Computed values

Calculations on MoBr4Cl (P-1) with r²SCAN+U+rVV10 yield a shear modulus of 8 GPa and a Young's modulus of 21 GPa.